We ran r2SCAN on an O atom (bonded to 1 In, 1 Ga and 2 Zn; 2.81 Å from the defect) at an O vacancy holding one H (charge +1; as H on metal; the missing O was bonded to 1 In, 1 Ga and 2 Zn; nearest metals Ga at 1.9 Å, Zn at 2.0 Å, In at 2.1 Å, Zn at 2.6 Å and Ga at 3.5 Å) in amorphous InGaZnO4 quenched at 270 K/ps (remark: such values missed their lab check; a learned potential made the glass) and found that its C_Q (e²qQ/h) of ¹⁷O is -3.17 MHz and its quadrupolar asymmetry is 0.57.